First-principles data

Compound & Case & Theory & Remark & Result \\
\hline
CHCHCH adsorbed on Al-terminated θ-CuAl2(001) & - & RPBE//rev-vdW-DF2 & the same calculation in rev-vdW-DF2 missed its lab check & formation energy (against CH4(g) and H2(g)) 3.69 eV \\
F on O's site in amorphous In-Ga-Zn oxide (In:Ga:Zn = 1:3:2) & mean over 3 sites with 1 In + 1 Ga + 1 Zn around the defect's anion, Fermi level at the conduction band minimum, against ½F2 and ½O2 & HSE06 & a learned potential made the glass; not checked against measurements; some of its traps are shallow in r2SCAN, and may ionise in a larger cell & formation energy (charge -1) 0.20 eV \\
F_O defect in a-In-Ga-Zn-O with a cation ratio of In:Ga:Zn = 3:1:2 & for E$_{F}$ at the conduction band minimum and ½F$_{2}$ and ½O$_{2}$ reservoirs, at the oxygen site formerly bound to indium at 2.03, 2.05 and 2.08 Å & DD-PBE0 & a learned potential made the glass; not checked against measurements; one site in one model & formation energy (charge +1) -0.51 eV; formation energy (charge -1) 0.62 eV \\
Al(EtCp)(CH3) adsorbed on Al/Ir-terminated IrAl(110) & - & rev-vdW-DF2 & this method missed its lab check & formation energy (against Al(s), CH4(g) and H2(g)) 4.33 eV \\
CH2CHC(O)CHCHCHC adsorbed on Rh(111) & - & optB88-vdW//rev-vdW-DF2 & the same calculation in rev-vdW-DF2 missed its lab check & formation energy (against CH4(g), H2O(g) and H2(g)) 6.36 eV \\
SiOH/RuSi(110) (CsCl-type, Ru/Si-terminated) & - & rev-vdW-DF2 & this method missed its lab check & formation energy (against H2O(g), SiH4(g) and H2(g)) -1.56 eV \\
CoCp(CO) adsorbed on Si-terminated CoSi2(111) & - & optB88-vdW//rev-vdW-DF2 & the same calculation in rev-vdW-DF2 missed its lab check & formation energy (against Co(s), CH4(g), H2O(g) and H2(g)) 6.20 eV \\
CH3CH(CH2)CH3 adsorbed on Al/Sc-terminated Al3Sc(111) & - & RPBE//rev-vdW-DF2 & the same calculation in rev-vdW-DF2 missed its lab check & formation energy (against CH4(g) and H2(g)) 3.38 eV \\
Ti(C$_{2}$H$_{5}$)F$_{3}$ adsorbed on the (110) facet of Al$_{3}$Ti with Al as the terminating layer & - & optB88-vdW//rev-vdW-DF2 & the same calculation in rev-vdW-DF2 missed its lab check & formation energy (against Ti(s), CH4(g), HF(g) and H2(g)) -5.46 eV \\
F occupying the oxygen site in underdense a-InGaZnO$_{4}$ (ρ = 5.24 g cm⁻³) & O site with bonds to Zn (1.86, 1.89 Å) and In (2.05 Å) before defect formation, ε$_{F}$ at the CBM, μ = ½E(F$_{2}$) and ½E(O$_{2}$) & HSE06 (relaxed in HSE06) & a learned potential made the glass; not checked against measurements; one site in one model & formation energy (charge +1) -0.87 eV \\
N on O's site in amorphous In-Zn oxide (In:Zn = 2:1) & at an O site originally bonded to Zn at 2.09 Å, In at 2.15 Å, In at 2.17 Å, In at 2.21 Å, Fermi level at the conduction band minimum, against ½N2 and ½O2 & DD-PBE0 & a learned potential made the glass; not checked against measurements, and a related check on crystals missed; one site in one model & formation energy (charge +1) 4.98 eV; formation energy (charge -1) 4.01 eV \\
CCHCHC(C)CC/Ir(211) & - & rev-vdW-DF2 & this method missed its lab check & formation energy (against CH4(g) and H2(g)) 7.93 eV \\
CH3C(CH2)N adsorbed on Mo(110) & - & rev-vdW-DF2 & this method missed its lab check & formation energy (against CH4(g), NH3(g) and H2(g)) 0.71 eV \\
SiBrI adsorbed on Si-terminated tetragonal MoSi2(112) & - & r2SCAN+rVV10//rev-vdW-DF2 & the same calculation in rev-vdW-DF2 missed its lab check & formation energy (against HBr(g), SiH4(g), HI(g) and H2(g)) -2.55 eV \\
F dopant at the O site of amorphous In-Ga-O with cation ratio In:Ga = 1:5 & for E$_{F}$ at the conduction band minimum and ½F$_{2}$ and ½O$_{2}$ reservoirs, at the oxygen site formerly bound to gallium at 1.85, 1.87 and 1.95 Å & HSE06 & a learned potential made the glass; not checked against measurements; one site in one model; may include the glass's own relaxation; the ion has left its site, so it's more like an interstitial near a neutral vacancy & formation energy (charge -1) 0.46 eV \\
Al(CH3CH(CH2)CH3)(Me-amd) adsorbed on Al/Ni-terminated NiAl(110) & Me-amd: N,N'-dimethylacetamidinate & optB88-vdW//rev-vdW-DF2 & the same calculation in rev-vdW-DF2 missed its lab check & formation energy (against Al(s), CH4(g), NH3(g) and H2(g)) 3.82 eV \\
chlorine interstitial (Cl_i) in amorphous In-Zn oxide with In:Zn = 1:5 & E$_{F}$ = E$_{CBM}$, with respect to ½Cl$_{2}$, site geometry at charge -1: chloride ion, d(Cl–Zn) = 2.29 Å, d(Cl–In) = 2.73 Å & HSE06 & a learned potential made the glass; not checked against measurements; one site in one model; includes a lasting rearrangement of the glass & formation energy (charge -1) -1.28 eV \\
SiClF$_{2}$ adsorbed on the Ni/Si-terminated NiSi(111) surface & - & RPBE//rev-vdW-DF2 & the same calculation in rev-vdW-DF2 missed its lab check & formation energy (against HF(g), SiH4(g), HCl(g) and H2(g)) -3.44 eV \\
Ru(CO)$_{3}$/Ru(10$\bar{1}$1) & - & r2SCAN+rVV10//rev-vdW-DF2 & the same calculation in rev-vdW-DF2 missed its lab check; a ligand is bound by another atom than usual & formation energy (against Ru(s), CH4(g), H2O(g) and H2(g)) 3.75 eV \\
CH$_{2}$C(O)O/Co(0001) & - & optB88-vdW//rev-vdW-DF2 & the same calculation in rev-vdW-DF2 missed its lab check & formation energy (against CH4(g), H2O(g) and H2(g)) 2.27 eV \\
O interstitial near the SiO$_{2}$/Si$_{3}$N$_{4}$ interface & 1.9 Å into the amorphous SiO2 from interface 1, bonded to 2 Si at charge +2, bonded to 2 Si at charge -2, Fermi level at the VBM of amorphous Si3N4, against O2 molecules & HSE06 & one site in one model; includes a wider rearrangement of the stack; not checked against measurements & formation energy (charge -2) 3.78 eV \\
oxygen interstitial (O_i) in amorphous Ga-Zn oxide with Ga:Zn = 5:1 & at a site where it rests at charge 0 as a peroxide ion, with O bonded to Ga at 1.89 Å, and O bonded to Ga at 1.93 Å, Ga at 1.96 Å, Fermi level at the conduction band minimum, against ½O2 & HSE06 (relaxed in HSE06) & a learned potential made the glass; not checked against measurements, and a related check on crystals missed; one site in one model & formation energy (charge 0) 0.93 eV; formation energy (charge -1) 0.18 eV; formation energy (charge -2) -1.71 eV \\
interstitial F in amorphous In-Ga oxide (In:Ga = 2:1) & at a site where it rests at charge -1 as a fluoride ion, with F bonded to Ga at 1.98 Å, In at 2.21 Å, In at 2.35 Å, Fermi level at the conduction band minimum, against ½F2 & HSE06 (relaxed in HSE06) & a learned potential made the glass; not checked against measurements; one site in one model & formation energy (charge -1) -3.38 eV \\
interstitial H near the interface of HfO2/SiO2 on Si(110) & 1.7 Å into the amorphous SiO2 from interface 4, the lower (110) face of Si against SiO2, bonded to 1 O at charge +1, bonded to 2 Hf at charge -1, Fermi level at the VBM of Si, against H2 molecules & HSE06 & one site in one model; the H stays a proton, with its electrons on the stack's own atoms; a charge may be bound only by the small cell; not checked against measurements & formation energy (charge 0) 1.90 eV \\
N on O's site in amorphous In-Ga-Zn oxide (In:Ga:Zn = 1:4:1) & mean over sites, Fermi level at the conduction band minimum, against ½N2 and ½O2 & HSE06 & a learned potential made the glass; not checked against measurements, and a related check on crystals missed; a single hole may be bound too weakly & formation energy (charge 0) 4.64 eV \\
BCl adsorbed on W(110) & - & rev-vdW-DF2 & this method missed its lab check & formation energy (against BH3(g), HCl(g) and H2(g)) -2.63 eV \\
O interstitial in amorphous In-Ga-Zn-O (In:Ga:Zn = 10:1:1) & at a site where it rests at charge 0 as a peroxide ion, with O bonded to In at 2.24 Å, Ga at 2.26 Å, In at 2.27 Å, and O bonded to In at 2.14 Å, In at 2.29 Å, Fermi level at the conduction band minimum, against ½O2 & HISS & a learned potential made the glass; not checked against measurements, and a related check on crystals missed; a single hole may be bound too weakly; one site in one model & formation energy (charge -1) 0.32 eV \\
atomic N adsorbate on the TaSi$_{2}$(10$\bar{1}$2) surface with Si termination & - & rev-vdW-DF2 & this method missed its lab check; the surface itself rearranges & formation energy (against NH3(g) and H2(g)) -0.54 eV \\
CH$_{3}$NC adsorbed on the (110) facet of Mo$_{5}$Si$_{3}$ with Si as the terminating layer & - & RPBE//rev-vdW-DF2 & the same calculation in rev-vdW-DF2 missed its lab check & formation energy (against CH4(g), NH3(g) and H2(g)) 3.32 eV \\
CH$_{3}$CNCH$_{3}$ adsorbed on Si-terminated MnP-type RhSi(011) (axes b < a < c) & - & optB88-vdW//rev-vdW-DF2 & the same calculation in rev-vdW-DF2 missed its lab check & formation energy (against CH4(g), NH3(g) and H2(g)) 2.12 eV \\
CH3C(N)NC(CH2)CHO adsorbed on Cu(111) & - & optB88-vdW//rev-vdW-DF2 & the same calculation in rev-vdW-DF2 missed its lab check & formation energy (against CH4(g), H2O(g), NH3(g) and H2(g)) 7.33 eV \\
F interstitial in amorphous In-Ga-Zn-O (In:Ga:Zn = 5:1:6) & at a site where it rests at charge -1 as a fluoride ion, with F bonded to Ga at 1.98 Å, Zn at 2.10 Å, In at 2.60 Å, Fermi level at the conduction band minimum, against ½F2 & DD-PBE0 & a learned potential made the glass; not checked against measurements; one site in one model & formation energy (charge -1) -3.18 eV \\